Within LAK on r2SCAN geometries, a Zn atom (bonded to 4 O; 3.86 Å from the defect) at an O vacancy holding two H (charge 0; as two H on metals; the missing O was bonded to 1 In and 3 Zn; nearest metals Zn at 1.9 Å, Zn at 2.1 Å, Zn at 2.3 Å, In at 2.6 Å and Zn at 3.1 Å) in amorphous In-Ga-Zn oxide (In:Ga:Zn = 1:1:4) (remark: such values missed their lab check; a learned potential made the glass) is found to have a nuclear quadrupole coupling constant C_Q of ⁶⁷Zn of -24.0 MHz.
Within rev-vdW-DF2//r2SCAN+rVV10, the reaction GaCl3 → GaCl2* + Cl* on bare (100) face of TiN (1.16 nm² supercell) (remark: r2SCAN+rVV10 missed its lab check on barriers; a higher saddle may lie on the way; other bonds change too; the adsorbed molecule has a nearly broken bond; the saddle may be that of another motion) is found to have an energy barrier with respect to the adsorbed state of 0.45 eV.
Within RPBE on rescaled rev-vdW-DF2 geometries, a single bromine solute atom on a substitutional site 5.2 Å below the (111) surface of molybdenum (remark: the same calculation in rev-vdW-DF2 missed its lab check on pure metals) is found to have a ΔE for host + HBr(g) → host with Br replacing one Mo + ½ H₂(g) + Mo(s) of 4.50 eV.
Within RPA+rSE@PBEsol//r2SCAN+rVV10, acetic acid adsorbed on Si(100)-(2×1), with one OH and one H on each dimer, and every OH on the same side of the row (not dissociated, surface concentration 0.85E14 cm-2) (remark: not checked against measurements; at best metastable, as a reacted form is lower in r2SCAN+rVV10) is found to have an energy of adsorption, negative when adsorption is favorable of -0.78 eV.
One Ne atom in amorphous phase of ZrO₂ (at the bottleneck of one simulation cell, within a ring of 4 Zr and 4 O, centered 1.53 Å from the nearest atom of the unperturbed glass, shortest contact Ne···O 2.11 Å) was studied in r2SCAN+rVV10 (remark: a learned potential made the glass), where its site-to-site jump distance across the barrier equals 5.8 angstrom, its Δr_max of the glass atoms (initial to final state of the jump) equals 0.3 angstrom, its hopping barrier for that one jump from its shallower minimum, using coarser settings equals 2.23 eV and its diffusion barrier of that individual hop from its more stable site, with coarser settings equals 2.42 eV.
Within harmonic transition-state theory on RPBE//rev-vdW-DF2, the reaction Cu(dmap)2* → Cu(CH3N(CH3)CH2CH(CH2)O)(dmap)* + H* on Al-terminated θ-CuAl2(001) precovered with 21.9 Cu per nm² (1.83 nm² cell, dmap: 1-dimethylamino-2-propoxide) (remark: the surface itself rearranges; a bond is so stretched that an adsorbate may be little more than its pieces; the layer has a lower arrangement that the search missed; the barrier may be far too high, as the path may not begin at the reactant's lowest pose; the layer rearranges into a lower form than its reference; the layer is metastable; may be too fast, as any rise to the separated fragments isn't counted) is found to have a log10(kf/s⁻¹) at 200 °C of -5.6, a log10(kf/s⁻¹) at 300 °C of -2.4 and a log10(kf/s⁻¹) at 400 °C of -0.2.
Within HSE06, C incorporated on the N sublattice in β-Si₃N₄ (P6₃/m, No. 176) (minimum-energy configuration at every charge state) (remark: not checked against measurements) is found to have a relaxation volume (charge state -1, electron reservoir at the VBM) of 3.7 Å^3, a relaxation volume (charge state -1, electron reservoir at the CBM) of 1.5 Å^3, a ∂E^f/∂ε_biax, (001) plane, tensile ε > 0, q = -1, EF = VBM of -60 meV/%, a strain derivative of the defect formation energy for uniaxial stress along [100] (tensile strain positive), charge state -1, EF at the VBM, minimum over defect orientations of -48 meV/% and a maximum strain derivative of the defect formation energy over orientations, uniaxial tension along [100], charge state -1, Fermi level at the VBM of 40 meV/%.
Within r2SCAN on r2SCAN+rVV10 geometries, an isolated slab with 6 metal-atom layers built from bulk ferroelectric Pca21 HfO₂ in the (001) orientation (polar direction [001], 1×2 periodicity, OH⁻/H⁺ adsorbed on the positive/negative surface, 1 of each ion per 52 Å² cell) (remark: not checked against measurements; includes the effect of the field from its faces' net charge) is found to have a surface excess energy per unit area relative to the parent crystal and gaseous H₂O at 0 K, averaged over both sides of 1.643 J/m^2 and a relative energy (references: bulk monoclinic P21/c and free H₂O, 0 K) of 509.4 meV per cation.
the surface reaction RhCl(PF₃)₂* + Al* ⟶ Rh(PF₃)₂* + AlCl* on the Rh(111) slab was studied in harmonic transition-state theory on r2SCAN+rVV10//rev-vdW-DF2 (remark: the same calculation in rev-vdW-DF2 missed its lab check on barriers; a lower minimum than the products' lies just after the saddle; the slab's lower magnetic state isn't used), where its log10 of the backward rate constant in site⁻¹ s⁻¹ at 300 °C and unit coverages equals 5.8.
A Zn atom (neighbours O at 1.91, 1.94 and 2.04 Å; H at 1.68 Å; nearest metal Zn at 2.72 Å; 1.68 Å from the defect) at an O vacancy holding one H (charge +1; as H on metal; the missing O was bonded to 1 In, 1 Ga and 2 Zn; nearest metals Zn at 2.0 Å, Zn at 2.0 Å, In at 2.2 Å, Ga at 2.5 Å and Zn at 3.4 Å) in amorphous In-Ga-Zn oxide (In:Ga:Zn = 1:1:2) was studied in r2SCAN ΔSCF (remark: not checked against measurements; a learned potential made the glass; without the cell's charged background, about 0.2 eV higher per unit of positive charge), where its EB(Zn 2p) − ⟨EB(Zn 2p, defect-free film)⟩ equals 0.47 eV.
Li at an interstitial site in cubic Dy₂O₃ was studied in DD-RSH-CAM, where its Li–O nearest-neighbour bond length for charge +1 equals 1.83 angstrom and its Li–O nearest-neighbour bond length for charge 0 equals 1.81 angstrom.
Cleavage through a sheet of Zr on Co sites in the (0001) plane of Co (P63/mmc) (4.78 Zr per nm² or 1 per 4 primitive cells of the plane, neutral cell, cut between atomic planes 1.98 Å apart) was studied in PBEsol, where its cohesive stress at a rigid separation of 0.25 Å equals 24.8 GPa, its cohesive stress at a rigid separation of 0.45 Å equals 31.5 GPa, its cohesive stress at a rigid separation of 0.58 Å equals 32.4 GPa, its cohesive stress at a rigid separation of 0.65 Å equals 32.1 GPa, its cohesive stress at a rigid separation of 0.9 Å equals 28.2 GPa and its cohesive stress at a rigid separation of 1.4 Å equals 17.8 GPa.
Within r2SCAN, an O atom (bonded to 2 Ga and 1 Zn at 1.85 to 2.05 Å) in amorphous oxide of Ga and Zn in the atomic ratio 2:1 (quenched sample no. 2, free of defects) (remark: such values missed their lab check; a learned potential made the glass) is found to have a ¹⁷O quadrupolar coupling constant C_Q of 5.00 MHz and an EFG asymmetry parameter η of 0.23.
Within HSE06, H_i near the a-Al₂O₃/a-InGaZn₄O₇ interface (3.9 Å inside a-InGaZn₄O₇ from interface 2, coordinated by 1 O (q = +1) or by 1 In and 1 Zn (q = -1), EF = EV of a-InGaZn₄O₇, H₂ molecule reference) (remark: one site in one model; its depth differs with its charge; not checked against measurements) is found to have a defect formation energy in charge state -1 of 3.54 eV.
Within B2GP-PLYP-D3(BJ)//ωB97X-D3(BJ), the reaction AsH(NH₂)(g) + e⁻ → As(NH₂)(g) + H⁻(g) (remark: not checked against measurements; a ground state's spin is unsure) is found to have a thermodynamic threshold energy at 0 K of 2.30 eV.
Within HSE06//r2SCAN+rVV10, the reaction F(g) → F(surface) on F-covered InP(110) at a coverage of 4.1 F atoms/nm², starting from the clean surface (1.47 nm² surface cell) (remark: r2SCAN+rVV10 missed its lab check on metals; a rebuilt layer, which a real surface needn't reach) is found to have a coverage-averaged reaction energy, 0 → this coverage of -4.11 eV.
SiF₂ adsorbed on Si-terminated MnP-type RhSi(011) (axes b < a < c) was studied in r2SCAN+rVV10//rev-vdW-DF2 (remark: the same calculation in rev-vdW-DF2 missed its lab check), where its Ead (negative = bound) equals -2.94 eV and its reaction energy to form it from the gases HF, SiH₄ and H₂ equals -3.79 eV.
A surface Ir atom (bonded to 9 Ir, and to O of the adsorbate; 1.2 Å below the adsorbate-free surface's top heavy atom) beside intact adsorbed O3 on Ir(111)-(2×2) with 0.25 ML of O in fcc sites (adsorbate coverage of 0.98 per nm²) was studied in r2SCAN on r2SCAN+rVV10 geometries (remark: at best metastable, as a reacted form is lower), where its net Bader charge of the iridium atom in the ground state equals 0.24 e and its atoms-in-molecules (AIM) charge on Ir with the core vacancy present and its charge counted equals 0.06 e.
an O vacancy in amorphous InGaZnO4 (cooled at 3 K/ps) (168-atom sample no. 7, Fermi level at the conduction band minimum, against ½O2) was studied in HSE06 (relaxed in HSE06) (remark: a learned potential made the glass; not checked against measurements), where its formation energy E^f[X^q] of the lowest-energy site, q = +2 equals 2.78 eV and its formation energy E^f[X^q] of the lowest-energy site, q = 0 equals 2.38 eV.
Within ωB97X-D3(BJ), gaseous SnH3(NEt2) (name: (diethylamido)trihydridotin) is found to have a largest ∠H–Sn–N of 111 deg.
Zr₂Ir intermetallic (I4/mcm, No. 140) (relaxed using the r2SCAN functional) was studied in PBEsol (remark: the lattice has imaginary phonons at 295 K in one or more functionals), where its ρ₀λ product along a (constant mean free path approximation) equals 14.5 ×10⁻¹⁶ Ω m², its ρ₀λ product along c (constant mean free path approximation) equals 12.8 ×10⁻¹⁶ Ω m² and its ratio λ/⟨σ⟩ of mean free path to direction-averaged conductivity (constant λ) equals 13.9 ×10⁻¹⁶ Ω m².
The reaction Zn* + 2 F* + HCOOH(g) → Zn vacancy + ZnF(HCOO)(g) + HF(g) at a top Zn atom (originally bonded to 5 F) on ZnF₂(110) facet (1.65 nm² surface cell) was studied in HSE06-D3(BJ)//r2SCAN+rVV10 (remark: r2SCAN+rVV10 missed its lab check on which materials etch), where its overall reaction energy per atom removed equals 3.41 eV.
V_O near the interface of HfO₂/SiO₂ on Si₀.₅Ge₀.₅(001) pseudomorphically strained to Si (0.1 Å into the amorphous SiO2 from interface 1, the upper (001) face of Si0.5Ge0.5 against SiO2, at a site bonded to 2 Si) was studied in HSE06 (remark: one site in one model; one charge is only metastable; not converged with the cell's size; this method missed its lab check; includes rebonding), where its configuration coordinate displacement ΔQ for the 0/-2 transition equals 13.5 amu^½ Å.
Within PBEsol on r2SCAN geometries, one impact of a neutral 5 eV F atom on rearranged form of amorphous SiO2 with F (incident along the normal, aimed at a point 0.1 Å from the highest Si atom, on a line that passes 0.89 Å from F 0.8 Å above the top and 0.10 Å from Si 0.4 Å below the top, slab at 0 K, at the moment of the greatest force on the projectile) (remark: not checked against measurements; one trajectory, not a mean; a learned potential made the glass) is found to have a potential energy U, with U = 0 for the slab at rest and the projectile infinitely far away of 1.24 eV.
Within PBEsol + defect scattering theory, antisite Os on the Si sublattice in osmium silicide (OsSi) (Pm3̄m, No. 221) (remark: not checked against measurements; spin-orbit coupling would change it) is found to have a dρ_0/dc (c → 0) of 36.7 μΩ cm per at.%.
As incorporated on the N sublattice in wurtzite AlN (q = +2, S = 2/2, without phonon–carrier scattering, orientational average) was studied in HSE06 (partly with r2SCAN force constants) + T-matrix and Boltzmann transport (remark: the same calculation in r2SCAN missed its lab check on dopants that give free carriers; the defect's scattering is probably a little low; leaves out scattering by the defect's spin or reorientation; rough, as its electronic state depends on the k-points), where its κ_lat(300 K) at a defect concentration of 1×10¹⁷ cm⁻³ equals 336 W/mK, its kL (300 K, defect conc. 1e18 cm⁻³) equals 309 W/mK, its lattice thermal conductivity (LTC) with 1 × 10^19 defects/cm^3 at T = 300 K equals 214 W/mK and its κL at 300 K with 1 × 10²⁰ defects/cm³ equals 81.1 W/mK.
Within PBE0-D3(BJ), gaseous MnEt(CO)5 is found to have a dipole moment of 0.44 D, an energy of the highest-lying occupied molecular orbital of -7.45 eV, a calculated ΔE_HOMO-LUMO of 6.40 eV, a ZPVE of 288.0 kJ mol⁻¹, an entropy at 298 K and standard pressure of 502 J/(mol K) and a harmonic vibrational frequency of the most intense IR band of 2116 cm^-1.
gaseous RuHF⁻ (quartet, anion of: fluorohydridoruthenium) was studied in ωB97X-D3(BJ), where its charge on the Ru atom from Hirshfeld population analysis (HPA) equals -0.25 e, its charge on the H atom from Hirshfeld population analysis (HPA) equals -0.27 e, its charge on the F atom from Hirshfeld population analysis (HPA) equals -0.48 e, its spin population (Hirshfeld) of the ruthenium atom equals 2.87, its spin population (Hirshfeld) of the hydrogen atom equals 0.03 and its spin population (Hirshfeld) of the fluorine atom equals 0.10.
Within RPBE-D3//r2SCAN+rVV10, N₂ adsorbed on the chlorine-terminated Si₀.₅Ge₀.₅(100) surface with a (2×1) dimer reconstruction and a single Cl on each dimer atom (not dissociated, surface concentration 0.82E14 cm-2) (remark: not checked against measurements; one random arrangement of the alloy) is found to have an energy of adsorption, negative when adsorption is favorable of -0.10 eV.
blue gold (AuIn₂) was studied in PBEsol (remark: not checked against measurements), where its Fermi surface area (both spin channels included) equals 27.4 Å⁻², its average Fermi velocity equals 12.4 ×10⁵ m/s and its electronic density of states at the Fermi energy, N(EF) equals 0.349 states/(eV atom).
Within r2SCAN+rVV10, Ru6/Ta(110) (unreacted adsorbed state) (remark: this method missed its lab check) is found to have an energy of the heaped or upright form less the flat-lying form of 2.73 eV.
An In atom (bonded to 6 O; to 7 O without the defect; 2.37 Å from the defect) at an O vacancy holding one H (charge -1; as H on metal; the missing O was bonded to 3 In and 1 Zn; nearest metals Ga at 1.6 Å, In at 1.7 Å, In at 2.4 Å, Zn at 3.0 Å and In at 3.6 Å) in amorphous 2:1:1 indium-gallium-zinc oxide was studied in LAK on r2SCAN geometries (remark: such values missed their lab check, which had only other elements; a learned potential made the glass; metals trap two of the electrons, and in HSE06 such forms are almost never as stable as charge +1), where its ¹¹⁵In quadrupole coupling C_Q (eQV_zz/h) equals 175 MHz.